| formula | system | method | remark | result |
|---|---|---|---|---|
| methylated a-SiO₂ representing SiOCH, with surface densities of 2.8 nm⁻² for Si-CH₃ and 1.4 nm⁻² for OH | reaction OH* + MeSO3H → O3SMe* + H2O (MeSO3H = methanesulfonic acid), 1.45 nm² cell, gas at 10 Pa | transition-state theory on rev-vdW-DF2//r²SCAN+rVV10 | this method missed its lab check on sticking probabilities; a higher saddle may lie on the way; a lower path may exist; one patch of a glass that a learned potential made; the saddle covers only part of the step; the slab may have a lower form | common logarithm of the net per-site reaction rate in s⁻¹ at 150 °C, competition from other reactions ignored -3.0; common logarithm of the net per-site reaction rate in s⁻¹ at 250 °C, competition from other reactions ignored -2.7; common logarithm of the net per-site reaction rate in s⁻¹ at 350 °C, competition from other reactions ignored -2.4; common logarithm of the net per-site reaction rate in s⁻¹ at 450 °C, competition from other reactions ignored -2.2 |
| amorphous HfO₂ surface with an OH density of 6.7 nm⁻² | reaction O-H* + HfCl4 → O-HfCl3* + HCl at a full inhibitor layer of bis(dimethylamino)dimethylsilane (bound by SiMe2(NMe2)2 + H* → SiC4H12N* + C2H7N; 1.7 per nm²), less one molecule per cell,, 1.19 nm² cell, gas at 10 Pa | transition-state theory on rev-vdW-DF2//r²SCAN+rVV10 | not checked against measurements; from a constrained structure, not a true saddle; one patch of a glass that a learned potential made; the true top may be higher; with estimated vibrations | common logarithm of the net per-site reaction rate in s⁻¹ at 150 °C, competition from other reactions ignored 3.9; common logarithm of the net per-site reaction rate in s⁻¹ at 250 °C, competition from other reactions ignored 4.1; common logarithm of the net per-site reaction rate in s⁻¹ at 350 °C, competition from other reactions ignored 4.1 |
| pristine Mo(110) | reaction Mo(cht)(CO)3 → Mo(cht)(CO)2* + CO* (Mo(cht)(CO)3 = tricarbonyl(cycloheptatriene)molybdenum) at a full inhibitor layer of butylphosphonic acid (bound by BuPO3H2 → PC4H10O3* + ½ H2; 5.9 per nm²), less one molecule per cell,, 1.54 nm² cell, gas at 10 Pa | transition-state theory on optB88-vdW//r²SCAN+rVV10 | not checked against measurements; from a constrained structure, not a true saddle; the final products' energy is unknown; the inhibitors move aside, over an unknown barrier; the reference layer relaxed to a lower form; with estimated vibrations | common logarithm of the net per-site reaction rate in s⁻¹ at 150 °C, competition from other reactions ignored -88.1; common logarithm of the net per-site reaction rate in s⁻¹ at 250 °C, competition from other reactions ignored -72.2; common logarithm of the net per-site reaction rate in s⁻¹ at 350 °C, competition from other reactions ignored -61.2 |
| amorphous Al₂O₃ surface with an OH density of 7.2 nm⁻² | reaction C6H5O* + H* → phenol at a full inhibitor layer of phenol (bound by phenol + OH* → C6H5O* + H2O; 3.6 per nm²), 1.11 nm² cell | transition-state theory on optB88-vdW//r²SCAN+rVV10 | r2SCAN+rVV10 missed its lab check on layers' densities and losses; one patch of a glass that a learned potential made; the loss may only thin the layer; the slab has a lower form | common logarithm of the net per-site reaction rate in s⁻¹ at 150 °C, competition from other reactions ignored 4.8; common logarithm of the net per-site reaction rate in s⁻¹ at 250 °C, competition from other reactions ignored 7.3; common logarithm of the net per-site reaction rate in s⁻¹ at 350 °C, competition from other reactions ignored 8.8; common logarithm of the net per-site reaction rate in s⁻¹ at 450 °C, competition from other reactions ignored 9.6 |
| pristine Cu(111) | reaction BuNH2 → C4H10N* + H* (by C-H scission; BuNH2 = butylamine), 0.88 nm² cell, gas at 10 Pa | transition-state theory on r²SCAN+rVV10 | this method missed its lab check on sticking probabilities; assumes that the H is carried off; the product is barely a minimum | common logarithm of the net per-site reaction rate in s⁻¹ at 150 °C, competition from other reactions ignored -0.3; common logarithm of the net per-site reaction rate in s⁻¹ at 250 °C, competition from other reactions ignored 0.3; common logarithm of the net per-site reaction rate in s⁻¹ at 350 °C, competition from other reactions ignored 0.3; common logarithm of the net per-site reaction rate in s⁻¹ at 450 °C, competition from other reactions ignored 0.4 |
| clean C54-TiSi₂(001) | reaction [C5H7O2]* + Ru(tmm)(CO)3 → [C5H7O2]Ru(tmm)(CO)2* + CO (Ru(tmm)(CO)3 = tricarbonyl(trimethylenemethane)ruthenium) at a full inhibitor layer of acetylacetone (enol) (bound by Hacac → C5H7O2* + H*; 2.6 per nm²), 1.57 nm² cell, gas at 10 Pa | transition-state theory on rev-vdW-DF2//r²SCAN+rVV10 | not checked against measurements; a higher saddle may lie on the way; from a constrained structure, not a true saddle; the slab has a lower form; with estimated vibrations | common logarithm of the net per-site reaction rate in s⁻¹ at 150 °C, competition from other reactions ignored -30.0; common logarithm of the net per-site reaction rate in s⁻¹ at 250 °C, competition from other reactions ignored -24.7; common logarithm of the net per-site reaction rate in s⁻¹ at 350 °C, competition from other reactions ignored -21.1 |
| pristine W(110) | reaction Hf(NEtMe)4 → Hf(NEtMe)3* + NEtMe* (Hf(NEtMe)4 = tetrakis(ethylmethylamido)hafnium) at a full inhibitor layer of acetic acid (bound by AcOH → C2H3O2* + ½ H2; 7.4 per nm²), 1.48 nm² cell, gas at 10 Pa | transition-state theory on optB88-vdW//r²SCAN+rVV10 | not checked against measurements; a surface atom is drawn up, over an unknown barrier; from a constrained structure, not a true saddle; the final products' energy is unknown; the inhibitors move aside, over an unknown barrier; with estimated vibrations | common logarithm of the net per-site reaction rate in s⁻¹ at 150 °C, competition from other reactions ignored -81.5; common logarithm of the net per-site reaction rate in s⁻¹ at 250 °C, competition from other reactions ignored -67.2; common logarithm of the net per-site reaction rate in s⁻¹ at 350 °C, competition from other reactions ignored -57.6 |
| native copper oxide modeled as Cu₂O(100) with 5.6 bridging OH nm⁻² | reaction O-H* + AlMe2(OiPr) → O-AlMe(OiPr)* + CH4 (AlMe2(OiPr) = isopropoxodimethylaluminium), 1.43 nm² cell, gas at 10 Pa | transition-state theory on rev-vdW-DF2//r²SCAN+rVV10 | this method missed its lab check on sticking probabilities; includes a rearrangement of the surface; with estimated vibrations | common logarithm of the net per-site reaction rate in s⁻¹ at 150 °C, competition from other reactions ignored 4.4; common logarithm of the net per-site reaction rate in s⁻¹ at 250 °C, competition from other reactions ignored 4.3; common logarithm of the net per-site reaction rate in s⁻¹ at 350 °C, competition from other reactions ignored 4.1; common logarithm of the net per-site reaction rate in s⁻¹ at 450 °C, competition from other reactions ignored 3.5 |
| amorphous Si3N4 with 4.3 NH2 and 4.3 NH per nm² | reaction Mo(CO)6 → MoC6O6(NH2)* (in which the surface's Si-N bond parts, with what it took from the surface in brackets) at a full inhibitor layer of acetylacetone (enol) (bound by Hacac + NH2* → C5H7O2* + NH3; 3.4 per nm²), less one molecule per cell,, 1.16 nm² cell, gas at 10 Pa | transition-state theory on rev-vdW-DF2//r²SCAN+rVV10 | not checked against measurements; an unconfirmed saddle; its edge-sharing tetrahedra may be unusually reactive; one patch of a glass that a learned potential made; the product can fall back, so it assumes a further step that takes 1 s; the slab has a lower form; with estimated vibrations | common logarithm of the net per-site reaction rate in s⁻¹ at 150 °C, competition from other reactions ignored -17.8; common logarithm of the net per-site reaction rate in s⁻¹ at 250 °C, competition from other reactions ignored -16.9; common logarithm of the net per-site reaction rate in s⁻¹ at 350 °C, competition from other reactions ignored -16.4 |
| pristine Ru(0001) | reaction Ru(dmbd)(CO)3 → Ru(dmbd)(CO)2* + CO* (Ru(dmbd)(CO)3 = tricarbonyl(2,3-dimethylbutadiene)ruthenium) at a full inhibitor layer of trimethoxy(propyl)silane (bound by Si(nPr)(OMe)3 → SiC6H15O3* + ½ H2; 1.9 per nm²), 1.57 nm² cell, gas at 10 Pa | transition-state theory on optB88-vdW//r²SCAN+rVV10 | not checked against measurements; from a constrained structure, not a true saddle; the inhibitors move aside, over an unknown barrier; the top may be a constrained point on the way into the layer; with estimated vibrations | common logarithm of the net per-site reaction rate in s⁻¹ at 150 °C, competition from other reactions ignored -33.4; common logarithm of the net per-site reaction rate in s⁻¹ at 250 °C, competition from other reactions ignored -27.5; common logarithm of the net per-site reaction rate in s⁻¹ at 350 °C, competition from other reactions ignored -23.4 |
| amorphous Ta₂O₅ surface with an OH density of 4.7 nm⁻² | reaction Ru(tmm)(CO)3 → Ru(tmm)(CO)2* + CO (Ru(tmm)(CO)3 = tricarbonyl(trimethylenemethane)ruthenium) at a full inhibitor layer of trimethoxy(propyl)silane (bound by Si(nPr)(OMe)3 + H* → SiC5H13O2* + CH4O; 1.6 per nm²), less one molecule per cell,, 1.27 nm² cell, gas at 10 Pa | transition-state theory on ωB97M-V//r²SCAN+rVV10 | not checked against measurements; an unconfirmed saddle; one patch of a glass that a learned potential made; the slab has a lower form; with estimated vibrations | common logarithm of the net per-site reaction rate in s⁻¹ at 150 °C, competition from other reactions ignored -10.7; common logarithm of the net per-site reaction rate in s⁻¹ at 250 °C, competition from other reactions ignored -8.8; common logarithm of the net per-site reaction rate in s⁻¹ at 350 °C, competition from other reactions ignored -7.5 |
| NH₂/NH₃-terminated AlN(0001), with NH₂ on 3/4 and NH₃ on 1/4 of the topmost Al atoms | reaction N-H* + MoF6 → N-MoF5* + HF, 1.00 nm² cell, gas at 10 Pa | transition-state theory on rev-vdW-DF2//r²SCAN+rVV10 | this method missed its lab check on sticking probabilities; a lower path may exist; a proton moves first, over the path's highest saddle; includes a surface proton's move; other bonds change too; the polar slab has an unscreened field | common logarithm of the net per-site reaction rate in s⁻¹ at 150 °C, competition from other reactions ignored -3.8; common logarithm of the net per-site reaction rate in s⁻¹ at 250 °C, competition from other reactions ignored -3.3; common logarithm of the net per-site reaction rate in s⁻¹ at 350 °C, competition from other reactions ignored -2.9; common logarithm of the net per-site reaction rate in s⁻¹ at 450 °C, competition from other reactions ignored -2.6 |
| clean TiN (100) facet | reaction MoF6 → MoF5* + F* at a full inhibitor layer of bis(dimethylamino)dimethylsilane (bound by SiMe2(NMe2)2 → SiC4H12N* + C2H6N*; 1.1 per nm²), less one molecule per cell,, 1.78 nm² cell, gas at 10 Pa | transition-state theory on optB88-vdW//r²SCAN+rVV10 | not checked against measurements; a higher saddle may lie on the way; the rate leaves out the wait in a deeper state, so may be far too fast; with estimated vibrations | common logarithm of the net per-site reaction rate in s⁻¹ at 250 °C, competition from other reactions ignored 4.2; common logarithm of the net per-site reaction rate in s⁻¹ at 400 °C, competition from other reactions ignored 4.1; common logarithm of the net per-site reaction rate in s⁻¹ at 550 °C, competition from other reactions ignored 4.1 |
| amorphous MoO₃ with an OH density of 4.1 nm⁻², as a model of native Mo oxide | reaction O-H* + HfCp(OMe)3 → O-Hf(OMe)3* + CpH (HfCp(OMe)3 = (cyclopentadienyl)trimethoxohafnium), 1.46 nm² cell, gas at 10 Pa | transition-state theory on HSE06-D3(BJ)//r²SCAN+rVV10 | r2SCAN+rVV10 missed its lab check on sticking probabilities; includes a rearrangement of the surface; one patch of a glass that a learned potential made; with estimated vibrations | common logarithm of the net per-site reaction rate in s⁻¹ at 150 °C, competition from other reactions ignored 0.7; common logarithm of the net per-site reaction rate in s⁻¹ at 250 °C, competition from other reactions ignored -0.3; common logarithm of the net per-site reaction rate in s⁻¹ at 350 °C, competition from other reactions ignored -1.1; common logarithm of the net per-site reaction rate in s⁻¹ at 450 °C, competition from other reactions ignored -1.6 |
| amorphous WO₃ slab with a surface OH density of 4.1 per nm², modeling the native oxide on tungsten | reaction O-H* + Hf(OiPr)4 → O-Hf(OiPr)3* + iPrOH (Hf(OiPr)4 = tetraisopropoxohafnium), 1.46 nm² cell, gas at 10 Pa | transition-state theory on r²SCAN+rVV10 | this method missed its lab check on sticking probabilities; an upper limit; no saddle was found; one patch of a glass that a learned potential made; other bonds change too | common logarithm of the net per-site reaction rate in s⁻¹ at 150 °C, competition from other reactions ignored 4.1; common logarithm of the net per-site reaction rate in s⁻¹ at 250 °C, competition from other reactions ignored 4.1; common logarithm of the net per-site reaction rate in s⁻¹ at 350 °C, competition from other reactions ignored 4.0; common logarithm of the net per-site reaction rate in s⁻¹ at 450 °C, competition from other reactions ignored 4.0 |
| amorphous TiO₂ surface with an OH density of 4.1 nm⁻² | reaction [C2H5O]* + MoO2Cl2 → Cl* + [C2H5O]MoO2Cl at a full inhibitor layer of ethanol (bound by EtOH + OH* → C2H5O* + H2O; 4.1 per nm²), less one molecule per cell,, 1.46 nm² cell, gas at 10 Pa | transition-state theory on rev-vdW-DF2//r²SCAN+rVV10 | not checked against measurements; in the adsorbed product the ligand only bridges to the surface; no saddle was found; one patch of a glass that a learned potential made; the products lie above the transition state; with estimated vibrations | common logarithm of the net per-site reaction rate in s⁻¹ at 250 °C, competition from other reactions ignored 4.2; common logarithm of the net per-site reaction rate in s⁻¹ at 400 °C, competition from other reactions ignored 4.1; common logarithm of the net per-site reaction rate in s⁻¹ at 550 °C, competition from other reactions ignored 4.1 |
| Si(100)-(2×1) with H-Si-Si-H surface dimers (one H per dimer atom) | reaction Si-H* + SiHCl3 → Si-Cl* + SiH2Cl2, 1.18 nm² cell, gas at 10 Pa | transition-state theory on ωB97M-V//r²SCAN+rVV10 | r2SCAN+rVV10 missed its lab check on sticking probabilities | common logarithm of the net per-site reaction rate in s⁻¹ at 150 °C, competition from other reactions ignored -16.4; common logarithm of the net per-site reaction rate in s⁻¹ at 250 °C, competition from other reactions ignored -13.2; common logarithm of the net per-site reaction rate in s⁻¹ at 350 °C, competition from other reactions ignored -11.0; common logarithm of the net per-site reaction rate in s⁻¹ at 450 °C, competition from other reactions ignored -9.4 |